N1 Ta1 (P-6m2, no. 187), Cd diffusion via vacancies, on the N sublattice, in a pair with one N vacancy; DFT (r2SCAN) (remark: a structure wasn't relaxed in its final electronic state); Bader charge of Cd (at the transition state) -0.52 e; magnetic moment of Cd (at the transition state) 0.03 μB; relaxation volume (at the transition state) 20.5 Å³; shortest Cd-N distance (at the transition state) 2.08 Å; shortest Cd-Ta distance (at the transition state) 2.37 Å